Simulation summary

- ordered Na0.5Li0.5VS2 [P-3m1, No. 164]: HSE06 hybrid DFT volume 15.0 Å³ per atom
- Ta2Mo5C3N4 [P-6m2, No. 187], B-on-C substitution (next to 3 Mo and 3 Ta), doped with 16.7% boron: DFT-LDA density of states within about 0.4 eV of the Fermi level 0.458 states/eV per atom
- B2 YIn [Pm-3m], Ta substituting for Y, 1 in 16: HSE06 hybrid DFT density of states within about 0.4 eV of the Fermi level 0.517 states/eV per atom
- CsLi2YBr6 [P1, No. 1], neutral Br vacancy (site 6 of 6), supercell size: 30 atoms, reference: pure elements: DFT-LDA (remark: doubtful: it includes the strain energy of another functional's geometry) formation energy 4.74 eV
- NbSn2S6 [P-31m, No. 162], 2D slab, 2-layer: HSE06+D3(BJ) density of states within about 0.2 eV of the Fermi level 0.160 states/eV per atom
- Ba3Zn4Ge2 (110) surface [C2/m, No. 12], 16.5 Å thick film: r2SCAN meta-GGA mean distance to the nearest neighbour 2.785 Å, distance between the film's outermost nuclei 15.57 Å, shortest distance between two atoms 2.396 Å
- Ca2Pt2In (100) surface [C2/c, No. 15], 9.7 Å thick film: BEEF-vdW (remark: doubtful: it includes the strain energy of another functional's geometry) surface energy 0.92 J/m²
- manganese monoselenide [P4/nmm, No. 129]: r2SCAN meta-GGA largest spin moment on one atom 4.215 μB
- BaCuPS4 (100) surface [I-4, No. 82], 13.5 Å thick film: HSE06 hybrid DFT ionization potential 5.67 eV
- LaCuIn3 [I4mm, No. 107]: r2SCAN meta-GGA formation energy -0.49 eV per atom
- ordered AlP0.2As0.2Sb0.6 [R3m, No. 160], Ge-on-Al substitution (next to 3 P and 1 Sb), substitution level 1/20: SevenNet-l3i5 (machine-learned potential) substitution energy 1.24 eV
- LaAgCuGe2 (100) surface [I-4m2, No. 119], 4.3 Å thick film: SevenNet-0 (machine-learned potential) surface energy 0.91 J/m²
- NbWCo6 [P-6m2, No. 187], neutral Co vacancy (site 2 of 2), 24-atom supercell: BEEF-vdW (remark: doubtful) net spin moment of the cell 4.968 μB
- ordered FeGe4As1.5P2.5 [P1, No. 1]: DFT (PBEsol) mean electron effective mass 0.30 electron masses
- Zr2Ti4CrN7 [I4/mmm, No. 139], vanadium-on-Ti substitution (site 2 of 2), doped with 25% vanadium: optB88-vdW (remark: not the ground state) density of states within about 0.4 eV of the Fermi level 0.497 states/eV per atom, spin polarisation near the Fermi level 5.67 %, net spin moment of the cell 2.691 μB, largest spin moment on one atom 2.223 μB
- Ru2CoNi2Al5 [P4/mmm, No. 123], Ir-on-Ru substitution, substitution level 1/8: GAM density of states within about 0.4 eV of the Fermi level 0.484 states/eV per atom, spin polarisation near the Fermi level 3.30 %, net spin moment of the cell 2.081 μB, largest spin moment on one atom 0.638 μB